Calculated properties

crystal & space group & theory & result \\
\hline
Ru2P2S & Cmc21 & r2SCAN+rVV10 & formation energy -0.47 eV per atom \\
γ-In2Se3 & P61 & r2SCAN+rVV10 & net magnetic moment 0.00 μB per atom \\